DFT results

1. LaNb7S16 (No. 51): r²SCAN+rVV10 density 4.36 g/cm³, energy above competing phases 121 meV/atom, cohesive energy 5.43 eV/atom, states at Fermi level 0.26 per eV per atom
2. BaHfTe3 (No. 62): r²SCAN+rVV10 density 6.96 g/cm³, energy above competing phases -1 meV/atom, cohesive energy 4.71 eV/atom
3. YZr2N3 (P-3m1): r2SCAN density 6.79 g/cm³, energy above competing phases 9 meV/atom, cohesive energy 6.94 eV/atom, states at Fermi level 0.26 per eV per atom
4. CrTi17O36 (No. 8): r²SCAN+U density 3.88 g/cm³, energy above competing phases 12 meV/atom
5. PdSn7Si16O48 (No. 3): r2SCAN density 4.14 g/cm³, energy above competing phases 63 meV/atom, cohesive energy 5.79 eV/atom
6. PtInSn (No. 216): r2SCAN density 10.72 g/cm³, energy above competing phases -8 meV/atom, cohesive energy 4.34 eV/atom, states at Fermi level 0.30 per eV per atom
7. PbZr2N2 (No. 129): r2SCAN density 8.62 g/cm³, cohesive energy 6.15 eV/atom, states at Fermi level 0.344 per eV per atom
8. V4O (No. 129): r2SCAN density 6.18 g/cm³, energy above competing phases 30 meV/atom, cohesive energy 5.22 eV/atom, states at Fermi level 0.86 per eV per atom
9. CaSnTe2 (No. 63): r²SCAN+rVV10 density 5.32 g/cm³, energy above competing phases 68 meV/atom, cohesive energy 3.69 eV/atom
10. K2MgSn (No. 11), nonmagnetic calculation: r2SCAN density 2.47 g/cm³, cohesive energy 1.91 eV/atom
11. Th3Ni3As4 (No. 220): r²SCAN+rVV10 density 10.14 g/cm³, energy above competing phases -53 meV/atom, cohesive energy 5.79 eV/atom
12. LiSr15(O2)16 (No. 5): r²SCAN0 density 4.65 g/cm³, energy above competing phases 30 meV/atom
13. ScCu4Zn (F-43m): r2SCAN density 7.47 g/cm³, energy above competing phases -8 meV/atom, cohesive energy 3.74 eV/atom, states at Fermi level 0.47 per eV per atom
14. Al17O21N3 (No. 1): r2SCAN density 3.70 g/cm³, energy above competing phases 52 meV/atom, cohesive energy 6.31 eV/atom
15. Pb2Sc4HfO12 (No. 2): r2SCAN density 6.92 g/cm³, energy above competing phases 28 meV/atom
16. LiAlS2 (P-4m2): r²SCAN+rVV10 density 2.11 g/cm³, cohesive energy 4.33 eV/atom
17. PbHf15O32 (No. 1): r2SCAN density 10.10 g/cm³, energy above competing phases 9 meV/atom, cohesive energy 7.56 eV/atom
18. K4Co7O14 (No. 146): r²SCAN+U+rVV10 density 4.42 g/cm³, energy above competing phases 2 meV/atom
19. Na2Y2B2TeO10 (No. 14): r2SCAN density 4.32 g/cm³, cohesive energy 5.79 eV/atom [measured: density = 4.339 g/cm³ (calculated from X-ray cell, X-ray diffraction)]
20. Ti9Fe4Ir3Bi2 (No. 44): r2SCAN density 9.27 g/cm³, cohesive energy 5.28 eV/atom, states at Fermi level 0.537 per eV per atom
21. Cu3Sb (P63/mmc): r²SCAN+rVV10 density 9.04 g/cm³, energy above competing phases 80 meV/atom, cohesive energy 3.72 eV/atom, states at Fermi level 0.23 per eV per atom
22. K9Sb3H5F (No. 99): r²SCAN+rVV10 density 2.65 g/cm³, energy above competing phases -6 meV/atom, cohesive energy 2.34 eV/atom
23. Ba8Pd11 (No. 166): r2SCAN density 7.46 g/cm³, energy above competing phases 133 meV/atom, cohesive energy 3.71 eV/atom, states at Fermi level 0.32 per eV per atom
24. Hf9C4N6 (C2/c): r2SCAN density 12.17 g/cm³, energy above competing phases 26 meV/atom, cohesive energy 7.71 eV/atom, states at Fermi level 0.12 per eV per atom
25. Ag2Ir3O9 (I23): r2SCAN density 7.95 g/cm³, cohesive energy 4.34 eV/atom, states at Fermi level 0.334 per eV per atom
26. Ba2MgH6 (No. 225): r²SCAN+rVV10 density 3.89 g/cm³, energy above competing phases 29 meV/atom, cohesive energy 2.82 eV/atom
27. BiGaO4 (No. 13): r2SCAN density 8.28 g/cm³, energy above competing phases 64 meV/atom, cohesive energy 4.11 eV/atom
28. Lu2HfN3 (No. 164): r2SCAN density 12.56 g/cm³, energy above competing phases 4 meV/atom, cohesive energy 6.95 eV/atom, states at Fermi level 0.16 per eV per atom
29. MgCdTe2 (No. 122): r²SCAN+rVV10 density 4.79 g/cm³, energy above competing phases 3 meV/atom, cohesive energy 2.81 eV/atom
30. Li5Ag5Sc6In4O20 (No. 12): r2SCAN density 5.49 g/cm³, energy above competing phases 52 meV/atom, cohesive energy 5.14 eV/atom
31. Hf22N23 (No. 164): r2SCAN density 13.05 g/cm³, energy above competing phases 181 meV/atom, cohesive energy 7.29 eV/atom, states at Fermi level 0.23 per eV per atom
32. Ti3MoAl2 (No. 164): r2SCAN density 5.10 g/cm³, energy above competing phases -30 meV/atom, cohesive energy 4.90 eV/atom, states at Fermi level 0.34 per eV per atom